1. InGa3P2Sb2 [Cmm2, no. 35], P1 order: HSE06 (remark: doubtful: it includes the strain energy of another functional's geometry) ΔE relative to the Cmm2 configuration -0.015 meV atom⁻¹
2. In3AlP2Sb2 [C2, no. 5]: PBEsol ΔE relative to the Cmm2 configuration 5.988 meV atom⁻¹
3. Ga2In2P3As [Cmm2, no. 35], P1 order: r²SCAN ΔE relative to the Cmm2 configuration 0.002 meV atom⁻¹
4. In2Ga2PAs3 [Cc], P1 order with 58% unlike pairs: r²SCAN ΔE relative to the Cmm2 configuration 5.301 meV atom⁻¹
5. Li3NbS2Se2 [Cc, no. 9]: MACE-MPA-0+D3(BJ) (machine-learned potential) (remark: doubtful: a label or description may not fit the structure that was computed) ΔE relative to the Cmm2 configuration 1.237 meV atom⁻¹
6. Cu3VSe2Te2 [Cmm2, no. 35], P1 order: PBEsol ΔE relative to the Cmm2 configuration 0.000 meV atom⁻¹